Within DD-RSH-CAM with spin-orbit coupling, TeO2 (Fdd2) is found to have a computed band gap of 5.63 eV. In experiments on TeO2 (amorphous), the optical gap is 3.37 eV.

rhombohedral Zr₂ZnAl₃ (R3̄m) was studied in r2SCAN, where its net moment equals 0.00 μB per atom.

Within r2SCAN, hexagonal ZrTa₂AlC₂ (P6₃/mmc) is found to have a net moment of 0.00 μB per atom.

Within HSE06, orthorhombic ScSbO₄ (Cmmm) is found to have a net moment of 0.00 μB per atom.